DFT results

alpha-titanium(III) oxide, +1% uniaxial strain along [0001] by GFN1-xTB (tight binding) -> density of states within about 0.2 eV of the Fermi level 1.825 states/eV per atom, energy relative to the unstrained cell 0.652 meV/atom, uniaxial stress, positive in tension 1.430 GPa